Computed values

With HSE06 ΔSCF, we obtain for an added As atom (bonded to 2 O at 1.77 Å and 1 Si at 2.45 Å; 1.5 Å into the amorphous SiO2 from the interface) at a Si dangling bond (backed by two O and one Si) with As in place of the Si (charge 0; 1.5 Å into the amorphous SiO2 from the interface) in a stack of SiO2 on Si(110) (remark: atoms' shifts narrowly missed their lab check; one small model of the interface) a difference of the As 3d binding energy from that of gaseous AsH3 (the solid's counted from the valence band maximum of Si, and the gas's from the vacuum level) of -6.24 eV.